Formula & Case & Functional & Remark & Standard Gibbs energy change at 25 °C [kJ/mol] \\
\hline
aqueous conversion of [Ce(C5H7O2)(H2O)7]²⁺ (tricapped trigonal prismatic, doublet, ligand bound by 2 carbonyl O) to [Ce(C5H7O2)(H2O)8]²⁺ (bicapped square antiprismatic, doublet, ligand bound by 2 carbonyl O) & balanced by liquid water; ligand, in any protonation state: acetylacetonate & ωB97M-V/SMD//B3LYP-D4 with no outer waters & not checked against measurements & 29.2 \\
the aqueous conversion of [TaO(C2H4NO2)(OH)3]⁻ (distorted octahedral, singlet, ligand bound by 1 amine N and 1 carboxyl O) to [Ta(C2H4NO2)(OH)5]⁻ (pentagonal bipyramidal, singlet, ligand bound by 1 amine N and 1 carboxyl O) & balanced by liquid water; ligand, in any protonation state: glycinate & PBE0-D3(BJ)/SMD//B3LYP-D4 with no outer waters & not checked against measurements & 24.8 \\
the aqueous conversion of [Co(NH2OH)(H2O)5]²⁺ (octahedral, quartet, ligand bound by 1 O on N, protonated at amine N) to [Co(NH2OH)(H2O)5]²⁺ (octahedral, quartet, ligand bound by 1 amine N, protonated at O on N) & ligand, in any protonation state: hydroxylamine & PBE0-D3(BJ)/SMD//B3LYP-D4 with no outer waters & not checked against measurements & -5.1 \\
aqueous conversion of [Fe(C3H4N2)(OH)(H2O)4]⁺ (octahedral, quintet, ligand bound by 1 ring N, protonated at ring N) to [Fe(C3H4N2)(OH)(H2O)2]⁺ (tetrahedral, quintet, ligand bound by 1 ring N, protonated at ring N) & balanced by liquid water; ligand, in any protonation state: pyrazole & LC-ωPBE-D3(BJ)/SMD//B3LYP-D4 with no outer waters & not checked against measurements & 3.2 \\
the aqueous conversion of [Mn(C3H4N2)(OH)(H2O)4]⁺ (distorted octahedral, sextet, ligand bound by 1 ring N, protonated at ring N) to [Mn(C3H4N2)(OH)(H2O)3]⁺ (trigonal bipyramidal, sextet, ligand bound by 1 ring N, protonated at ring N) & balanced by liquid water; ligand, in any protonation state: imidazole & LC-ωPBE-D3(BJ)/SMD//B3LYP-D4 with no outer waters & not checked against measurements & -10.7 \\
aqueous conversion of [NiCl2(OH)(H2O)3]⁻ (octahedral, triplet) to [NiCl2(OH)(H2O)2]⁻ (square pyramidal, triplet) & balancing H2O in the liquid state & LC-ωPBE-D3(BJ)/SMD//B3LYP-D4 with no outer waters & not checked against measurements & -3.6 \\
aqueous conversion of [BiCl4(H2O)2]⁻ (octahedral, singlet) to [BiCl4]⁻ (seesaw, singlet) & balancing H2O in the liquid state & r2SCAN-D4/SMD//B3LYP-D4 with no outer waters & not checked against measurements & -1.9 \\
aqueous conversion of [Sb(C4H4O6)(OH)(H2O)] (seesaw, singlet, ligand bound by 1 alcohol O and 1 carboxyl O, protonated at alcohol O and carboxyl O) to [Sb(C4H3O6)(H2O)] (seesaw, singlet, ligand bound by 2 alcohol O and 1 carboxyl O, protonated at carboxyl O) & balanced by liquid water; ligand, in any protonation state: L-tartrate & LC-ωPBE-D3(BJ)/SMD//B3LYP-D4 with no outer waters & not checked against measurements & 7.4 \\